Simulation summary

formula & space group & method & result \\
\hline
RaMo2TeO9 & P21 & r2SCAN & density 6.06 g/cm³; energy above competing phases -6 meV/atom; cohesive energy 5.25 eV/atom \\
HfZr3O8 & I-42m & r2SCAN & shear modulus 67 GPa; Young's modulus 180 GPa \\